MoNa<sub>2</sub>O<sub>8</sub>PYb [Ibca] by r²SCAN => DOS effective mass m<sub>d</sub>* of the conduction band 27 m_0, electron effective density of states (Nc) at 300 K 3.5e+21 per cm³, CB1–CB2 separation within the CBM spin channel 0.00 eV, energy of the opposite-spin conduction band minimum above the CBM 3.14 eV, hole mass 40 m_0, hole DOS effective mass 15 m_0
bismuth zinc vanadium oxide (BiZnVO<sub>5</sub>) [P2<sub>1</sub>/c] by HSE06 => calculated band gap 4.24 eV
rubidium mercury bromide (Rb<sub>3</sub>Hg<sub>2</sub>Br<sub>7</sub>) [Cmmm] by r2SCAN+rVV10 => energy separation between the two highest valence bands 0.12 eV
CePd₂Al₂ intermetallic [P4/nmm, No. 129] by r²SCAN => magnetic moment per atom 0.25 Bohr magnetons per atom
CFN<sub>2</sub>Y [Cmcm] by r²SCAN => average Bader charge of Y 2.29 e, average Bader charge of C 1.82 e, average Bader charge of N -1.65 e, average Bader charge of F -0.82 e
ZnInGa<sub>3</sub> intermetallic [I4mm] by r²SCAN => shear modulus 18.7 GPa, Young's modulus of elasticity 50.7 GPa, Poisson's ratio 0.35, ρ<sub>calc</sub> 6.65 g cm⁻³, bulk modulus (K) 56.4 GPa, universal anisotropy index A^U 0.74
CuGa(SO4)2 [C2/m] by r²SCAN => copper 3d occupation number per atom 9.7, occupied Cu 3d band center relative to the valence band maximum -0.47 eV, gallium 4s occupation number per atom 0.5, occupied Ga 4s band center relative to the valence band maximum -11.56 eV, gallium 4p occupation number per atom 0.7, occupied Ga 4p band center relative to the valence band maximum -8.67 eV
SrLa<sub>2</sub>Au<sub>3</sub> intermetallic [P4/mmm] by r²SCAN => formation energy -0.83 eV atom⁻¹